a γ-TiCu(100) slab (6.2 Å thick film) was studied in PBEsol, where its surface energy per unit area equals 2.28 J/m^2.
Within PBE, the (010) surface of Ta2AsP (space group Imm2) (5.1 Å film) is found to have a surface energy per unit area of 2.58 J/m^2.
a CdSnSb2(11-20) slab (space group R3m) (7.1 Å thick film) was studied in PET-OMat-S (machine-learned potential), where its surface energy per unit area equals 0.32 J/m^2.
Within PBEsol, a TiSi(100) slab (space group Cmmm) (5.4 Å thick film) is found to have a surface energy per unit area of 1.80 J/m^2.
a Co3Ge2(11-20) slab (space group P-6m2) (7.7 Å thick film) was studied in PBEsol, where its surface energy per unit area equals 1.74 J/m^2.
Within PBE, a WP2(100) slab (space group C2/m) (3.7 Å thick film) is found to have a surface energy per unit area of 1.48 J/m^2.
Within PBEsol, a MgZnO2(11-20) slab (space group P3m1) (8.2 Å thick film) is found to have a surface energy per unit area of 1.24 J/m^2.
a HfSiC2(11-20) slab (space group R3m) (6.6 Å thick film) was studied in PET-MAD-S 1.6 (machine-learned potential), where its surface energy per unit area equals 1.68 J/m^2.
Within PBE, a CrPtTe4(10-10) slab (space group P-3m1) (13.7 Å thick film) (remark: doubtful: it includes the strain energy of another functional's geometry) is found to have a surface energy per unit area of 0.68 J/m^2.
an Al2NP(11-20) slab (space group R3m) (8.7 Å thick film) was studied in r2SCAN (remark: doubtful: it includes the strain energy of another functional's geometry), where its surface energy per unit area equals 0.54 J/m^2.
Within PBE, a MgSiO3(100) slab (space group C2/m) (5.2 Å thick film) (remark: doubtful: it includes the strain energy of another functional's geometry) is found to have a surface energy per unit area of 0.82 J/m^2.
a Hf4C3N(11-20) slab (space group R-3m) (8.1 Å thick film) was studied in PBE (remark: doubtful: it includes the strain energy of another functional's geometry), where its surface energy per unit area equals 3.54 J/m^2.
a Li2CuAlAs2(11-20) slab (space group R3m) (4.1 Å thick film) was studied in PET-MAD-S 1.6 (machine-learned potential), where its surface energy per unit area equals 0.56 J/m^2.
Within PBE, a NbP(11-20) slab (space group P-6m2) (11.5 Å thick film) (remark: doubtful: it includes the strain energy of another functional's geometry) is found to have a surface energy per unit area of 2.37 J/m^2.
Within SevenNet-l3i5 (machine-learned potential), the (010) surface of SnGeS2 (space group Cm) (3.9 Å film) is found to have a surface energy per unit area of 0.14 J/m^2.
a CdZnS2(11-20) slab (space group R3m) (5.9 Å thick film) was studied in PET-OMAD-S (machine-learned potential), where its surface energy per unit area equals 0.41 J/m^2.
an ε-Cu3Sn(100) slab (space group Pmmn) (4.3 Å thick film) was studied in r2SCAN (remark: doubtful: it includes the strain energy of another functional's geometry), where its surface energy per unit area equals 0.97 J/m^2.
an Au3AgIn(11-20) slab (space group P3m1) (4.6 Å thick film) was studied in r2SCAN (remark: doubtful: it includes the strain energy of another functional's geometry), where its surface energy per unit area equals 0.79 J/m^2.
Within EAM (force field), the (010) surface of Fe2CoNi (space group Cm) (7.5 Å film) is found to have a surface energy per unit area of 1.93 J/m^2.
Within EAM (force field), the (100) surface of PdPt (space group P4/nmm) (4.1 Å film) is found to have a surface energy per unit area of 2.22 J/m^2.
The (11-20) surface of AlB2 (space group P6/mmm) (9.0 Å film) was studied in PBEsol, where its surface energy per unit area equals 2.33 J/m^2.
The (001) facet of galena (PbS) (8.9 Å thick film) was studied in PBEsol, where its surface energy per unit area equals 0.31 J/m^2.
an YScInN3(010) slab (space group Imm2) (9.5 Å thick film) was studied in PBEsol (remark: doubtful: it includes the strain energy of another functional's geometry), where its surface energy per unit area equals 1.13 J/m^2.
a Ti2SiGe(110) slab (space group P2/m) (4.5 Å thick film) was studied in PET-MAD-S 1.6 (machine-learned potential), where its surface energy per unit area equals 1.34 J/m^2.